{"compound": "monoclinic ZrO2", "space_group": "P21/c, #14", "system": "B in an interstitial position, in the lowest form on its migration path", "method": "HSE06", "remark": "a rival form or path lies close; not checked against measurements", "trace of the relaxation volume tensor for q = +3, EF at the VBM [Å3]": 7.4, "relaxation volume in charge state +3 with the Fermi level at the conduction band minimum [Å3]": 5.7}
{"compound": "Si", "system": "complex formed by substitutional In and substitutional B, in its lowest form at each charge", "method": "DD-r2SCAN", "remark": "the spin is unsure", "V_rel (q = 0) [Å3]": -3.6, "dE_f/dε for biaxial strain in the (001) plane, tension positive, q = 0 [meV/%]": 28, "strain derivative of the defect formation energy for uniaxial stress along [110] (tensile strain positive), charge state 0, minimum over defect orientations [meV/%]": -23, "strain derivative of the defect formation energy for uniaxial stress along [110] (tensile strain positive), charge state 0, maximum over defect orientations [meV/%]": 49}
{"compound": "sinoite (Si2N2O)", "system": "Cu in an interstitial position, in the lowest form on its migration path", "method": "HSE06", "remark": "not checked against measurements", "trace of the relaxation volume tensor for q = +1, EF at the VBM [Å3]": -6.7, "relaxation volume in charge state +1 with the Fermi level at the conduction band minimum [Å3]": 2.5}
{"compound": "Pd2Al3", "space_group": "P-3m1", "system": "interstitial N", "method": "r2SCAN", "remark": "a host atom left its site as it relaxed", "relaxation volume in a 180-site supercell [Å3]": 2.1, "nearest defect atom–Al distance [Å]": 1.86, "Bader net charge of the nitrogen atom forming the defect [e]": -2.49}
{"compound": "cubic Y2O3", "space_group": "Ia-3, #206", "system": "complex formed by a missing Y atom and B on the Y site, in the lowest form on its migration path", "method": "HSE06", "remark": "a rival form or path lies close; not checked against measurements", "trace of the relaxation volume tensor for q = -3, EF at the VBM [Å3]": 9.0, "relaxation volume in charge state -3 with the Fermi level at the conduction band minimum [Å3]": -5.0}
{"compound": "zinc-blende AlAs", "space_group": "F-43m", "system": "Al on As's site, in its lowest form at each charge", "method": "HSE06", "remark": "not checked against measurements", "trace of the relaxation volume tensor for q = -1, EF at the VBM [Å3]": 10.6, "relaxation volume in charge state -1 with the Fermi level at the conduction band minimum [Å3]": 14.1, "lower bound over defect orientations of the formation energy change per unit tensile biaxial strain in the (001) plane, charge -1, Fermi level at VBM [meV/%]": -70, "(dE_f/dε_∥)_max over orientations, (001) biaxial strain, tension positive, q = -1, EF = E_VBM [meV/%]": -18, "strain derivative of the defect formation energy for uniaxial stress along [110] (tensile strain positive), charge state -1, EF at the VBM, minimum over defect orientations [meV/%]": -48, "strain coefficient of the formation energy (tension positive) for uniaxial loading along [110] with free lateral relaxation, most positive over orientations, charge -1, Fermi level at EV [meV/%]": 31}
{"compound": "bixbyite Sc2O3", "system": "C in an interstitial position, in the lowest form on its migration path", "method": "PBEsol", "remark": "a rival form or path lies close; not checked against measurements", "trace of the relaxation volume tensor for q = +4, EF at the VBM [Å3]": 17.1, "relaxation volume in charge state +4 with the Fermi level at the conduction band minimum [Å3]": 21.0}
{"compound": "zinc-blende SiC", "system": "Fe on the Si site, in its lowest form at each charge", "method": "r2SCAN", "remark": "not checked against measurements", "trace of the relaxation volume tensor for q = -1, EF at the VBM [Å3]": 4.2, "relaxation volume in charge state -1 with the Fermi level at the conduction band minimum [Å3]": 4.7, "strain derivative of the defect formation energy, dE_f/dε, for biaxial tension in the (001) plane, q = -1, EF at the VBM [meV/%]": -81, "strain derivative of the defect formation energy under uniaxial tension along [110], charge state -1, Fermi level at the VBM [meV/%]": -43}
{"compound": "beta-Ga2O3", "system": "complex formed by F on the O site and C on the O site, in its lowest form at each charge", "method": "HSE06", "remark": "not checked against measurements", "trace of the relaxation volume tensor for q = -1, EF at the VBM [Å3]": 12.4, "relaxation volume in charge state -1 with the Fermi level at the conduction band minimum [Å3]": 5.0, "strain derivative of the defect formation energy, dE_f/dε, for biaxial tension in the (001) plane, q = -1, EF at the VBM [meV/%]": -224, "strain derivative of the defect formation energy under uniaxial tension along [100], charge state -1, Fermi level at the VBM [meV/%]": -67}
{"compound": "AlN", "system": "complex formed by O on the N site and Li on the Al site, in its lowest form at each charge", "method": "DD-r2SCAN", "remark": "not checked against measurements", "V_rel (q = 0) [Å3]": 1.7, "dE_f/dε for biaxial strain in the (001) plane, tension positive, q = 0 [meV/%]": -88, "strain derivative of the defect formation energy for uniaxial stress along [100] (tensile strain positive), charge state 0, minimum over defect orientations [meV/%]": -34, "strain derivative of the defect formation energy for uniaxial stress along [100] (tensile strain positive), charge state 0, maximum over defect orientations [meV/%]": -26}
{"compound": "α-quartz SiO2", "space_group": "P3221", "system": "Al on Si's site, in its lowest form at each charge", "method": "DD-r2SCAN", "remark": "not checked against measurements", "trace of the relaxation volume tensor for q = +1, EF at the VBM [Å3]": 6.3, "relaxation volume in charge state +1 with the Fermi level at the conduction band minimum [Å3]": 26.9}
{"compound": "ordered Hf0.5Zr0.5O2", "space_group": "Pc, #7", "system": "La on the Zr site, an ordered alloy, in its lowest form at each charge", "method": "r2SCAN", "remark": "not checked against measurements", "trace of the relaxation volume tensor for q = -1, EF at the VBM [Å3]": 13.8, "relaxation volume in charge state -1 with the Fermi level at the conduction band minimum [Å3]": 11.7, "strain derivative of the defect formation energy, dE_f/dε, for biaxial tension in the (001) plane, q = -1, EF at the VBM [meV/%]": -246, "strain derivative of the defect formation energy under uniaxial tension along [100], charge state -1, Fermi level at the VBM [meV/%]": -45}
{"compound": "CdTe", "system": "H in an interstitial position, in the lowest form on its migration path", "method": "r2SCAN", "remark": "not checked against measurements", "trace of the relaxation volume tensor for q = +1, EF at the VBM [Å3]": 21.3, "relaxation volume in charge state +1 with the Fermi level at the conduction band minimum [Å3]": 34.0}
{"compound": "Os", "space_group": "P63/mmc", "system": "O migration by the interstitial mechanism, at the highest saddle for diffusion in three dimensions, O next to 4 Os", "method": "r2SCAN", "remark": "rough, from a coarse k-mesh", "defect relaxation volume [Å3]": 11.5}
{"compound": "wurtzite BeO", "space_group": "P63mc", "system": "vacancy of Be next to a vacancy of O, in its lowest form at each charge", "method": "HSE06", "remark": "not checked against measurements", "trace of the relaxation volume tensor for q = -2, EF at the VBM [Å3]": 2.4, "relaxation volume in charge state -2 with the Fermi level at the conduction band minimum [Å3]": -13.6, "strain derivative of the defect formation energy, dE_f/dε, for biaxial tension in the (001) plane, q = -2, EF at the VBM [meV/%]": -155, "strain derivative of the defect formation energy under uniaxial tension along [100], charge state -2, Fermi level at the VBM [meV/%]": -58}
{"compound": "MoSi2", "space_group": "I4/mmm, #139", "system": "off-center Ar on the Mo site", "method": "r2SCAN", "relaxation volume in a 225-site supercell [Å3]": 14.2, "nearest defect atom–Si distance [Å]": 2.26, "off-center displacement of the Ar defect atom [Å]": 0.81, "Bader net charge of the argon atom forming the defect [e]": -0.31}